* Mg2Pd3Zn2 (Cmmm, No. 65): r²SCAN real part ε_1 of the complex permittivity for 633 nm light -12, imaginary dielectric function ε_2(633 nm) 11
* FeRh4ZnGa2 (P4/mmm, No. 123): r²SCAN real part ε_1 of the complex permittivity for 633 nm light 8.0, imaginary dielectric function ε_2(633 nm) 26
* CaMg4Ir (Pmma, No. 51): r²SCAN real part ε_1 of the complex permittivity for 633 nm light -9.4, imaginary dielectric function ε_2(633 nm) 11
* YMgTl (P-62m, No. 189): r²SCAN real part ε_1 of the complex permittivity for 633 nm light 0.39, imaginary dielectric function ε_2(633 nm) 28